Calculated properties

At the ωB97M-V/SMD//B3LYP-D4 with no outer waters level, aqueous [Ti(C6H5O)(OH)3(H2O)] (distorted trigonal bipyramidal, singlet, ligand bound by 1 phenolic O; ligand, in any protonation state: phenolate) shows a Wiberg bond order from Ti to the ligand's phenolic O of 0.82, a lowest Wiberg bond order from Ti to hydroxide of 0.89, a highest Wiberg bond order from Ti to hydroxide of 0.98 and a Wiberg bond order from Ti to water of 0.21.